Calculated properties

rev-vdW-DF2 gives Sn impurity at the coincidence-matched Ru(0001)/bilayer-graphene heterointerface (a single solute atom per 0.82 nm², 13:16 in-plane cell ratio, misoriented by 13.9°, graphene strained -1%/-1%) (remark: the same calculation in r2SCAN missed its lab check; an idealized interface, with no sites tried inside the graphene) a segregation-induced change in the ideal work of separation per solute atom left on the graphene side (Rice-Wang, negative = embrittling) of 3.54 eV.
r2SCAN meta-GGA gives Rh at the Σ11 (332)[11̄0] symmetric tilt grain boundary in bcc Mo (0.93 nm² per solute atom) (remark: only its sign was checked against measurements) a Rice-Wang embrittlement energy per solute atom, signed negative for embrittlers and positive for cohesion enhancers, solute at its lowest-energy site on either fracture surface of 0.36 eV and a change in ideal work of separation per area, solute in its most stable free-surface site on either side of 0.06 J m-2.
DFT (PBEsol) gives substitutional Si on an Al site at the metastable Al-terminated θ-CuAl₂(001)/N-terminated WC-type TaN(0001) coincidence interface (1 solute per 1.08 nm², 3:15 surface unit cell match, twist angle 15°, TaN strain 0.1% and -3.7%) (remark: the same calculation in r2SCAN missed its lab check; an idealized interface, with no sites tried inside the TaN; the clean interface may be only metastable; a lower structure may exist; the fracture surfaces are metastable; a lower, rearranged form isn't counted; the conductor would break within itself first) a Δ(2γ_int) per solute atom in the Rice-Wang model, solute on the CuAl₂ fracture surface (negative = embrittling) of -0.04 eV.
DFT (PBEsol) predicts that the Ru(0001)/β-Si₃N₄(0001) CSL heterointerface containing Cr (1 solute per 1.58 nm², 25:3 surface unit cell match, twist angle 30°, Si₃N₄ strain 2.6% and 2.6%) (remark: the same calculation in r2SCAN missed its lab check; an idealized interface, with no sites tried inside the Si3N4; the fracture surfaces are metastable; includes a transfer of charge that parted faces wouldn't have) has a Δ(2γ_int) per solute atom in the Rice-Wang model, solute on the Si₃N₄ fracture surface (negative = embrittling) of 0.72 eV.